Simulation summary

- C5Si4Zr in P3m1: DFT-LDA electron effective mass 0.68 mₑ
- CdPb5Se3Te3 in P3m1, -4.5% biaxial strain in the (11-20) plane, other dimensions held: HSE06 hybrid DFT electron effective mass 0.18 mₑ
- K2LiGaF6 in Fm-3m, at 7.5 GPa: DFT (PBEsol) electron effective mass 0.70 mₑ
- BaO6Sn2Zr in P4mm: HSE06 hybrid DFT (remark: doubtful) electron effective mass 0.58 mₑ
- CsRbO8BrCl in R3m: vdW-DF electron effective mass 1.32 mₑ
- K2LiAgPbO4 in Cm: DFT (PBEsol) (remark: doubtful: the gap is so narrow that the bands may be inverted) electron effective mass 0.34 mₑ
- ordered Ga0.125Al0.875P0.25As0.75 in Pm, +2% biaxial strain in the (100) plane, other dimensions held: TASK electron effective mass 0.27 mₑ
- ordered Mg0.5Cd0.5S in P3m1: GLLB-SC electron effective mass 0.24 mₑ
- CdI3Na in R-3, +2% biaxial strain in the (0001) plane: HSE06 hybrid DFT electron effective mass 0.29 mₑ
- BNH2 in P43212, at 1 GPa: r²SCAN+D4 electron effective mass 1.52 mₑ
- ordered AlAs0.75Sb0.25 in P-4m2: DFT (PBEsol) electron effective mass 0.20 mₑ
- GeO6TaY in P312, -3% biaxial strain in the (0001) plane: DFT (PBEsol) (remark: doubtful) electron effective mass 0.71 mₑ
- C11H13ClN2O in P-1, +1.5% uniaxial strain along [100]: r²SCAN+D4 (remark: doubtful) electron effective mass 5.20 mₑ
- sodium hydroselenide in P2_1/m: GLLB-SC electron effective mass 0.35 mₑ
- Cu2O2Sr in I4_1/amd, +2% biaxial strain in the (100) plane, other dimensions held: HLE16 electron effective mass 0.79 mₑ
- MoN4Na2Si in I-4: HISS electron effective mass 1.80 mₑ